DFT results

Within r2SCAN+rVV10, OsSbTe (No. 4) is found to have a bulk modulus B of 135 GPa.

Within r²SCAN, scandium monoboride (ScB) (No. 187) is found to have a calculated energy gap of 0.00 eV.

Ag₂Pd₅Si₃ (No. 8) was studied in r²SCAN, where its net spin moment equals 0.00 μB per atom.

Al₄B₁₁Be₅KO₂₈ (No. 3) was studied in r²SCAN, where its density ρ equals 3.23 g/cm³, its E_compound − E_competing phases equals -23 meV/atom and its cohesion energy equals 6.56 eV/atom.

copper aluminate (CuAl₂O₄) (No. 12) was studied in r2SCAN+U+rVV10, where its calculated Eg^dir equals 2.33 eV.

Ag₂Bi₄La₂Pd (No. 129) was studied in r2SCAN+rVV10, where its net spin moment equals 0.00 μB per atom.

Within r2SCAN+rVV10, Cr₂Se₆ZnZr (No. 26) is found to have a density ρ of 5.50 g/cm³, an E_compound − E_competing phases of 13 meV/atom and a cohesion energy of 4.20 eV/atom.

Ba₂F₂₄PV₃ (No. 148) was studied in HSE06, where its net spin moment equals 0.00 μB per atom.

Within r2SCAN+U+rVV10, AlBiNi₂O₆ (No. 29) is found to have a density ρ of 7.33 g/cm³.

Within r2SCAN+rVV10, the (100) surface of Co₃Ge₃Mo₂Sc (No. 44) (without spin polarization) is found to have a WF of 4.46 eV.

Within r2SCAN+DMFT at 600 K with U = 6.1 eV and a fixed double counting, paramagnetic, Fe₄Si₆Y₃ (No. 65) (u: 6.1, double counting: fixed, bands: r2scan, kelvin: 600) is found to have a DMFT bandgap Eg in the PM phase of 0.0 eV, a maximum persistent local magnetic moment along one axis in the paramagnetic state (DMFT) of 0.98 μB and a largest DMFT instantaneous local moment m_inst along the spin quantisation axis of 1.94 μB.

ScIn5S4 (P-3) was studied in r2SCAN+rVV10, where its enthalpy of formation equals -0.85 eV/atom.